## Ag2AlGaSe4 (space group No. 82), neutral selenium vacancy defect (v_Se), simulation box of 40 atoms
GGA-PBE results
computed widest gap in the density of states around EF: 1.005 eV
computed ε(lowest unoccupied) − ε(highest occupied): 1.005 eV

## Hf3CN2 (space group No. 139), (110) surface, film 11.4 angstroms in thickness
GGA-PBE results
N(E) within ~0.2 eV of EF: 0.249 states/eV per atom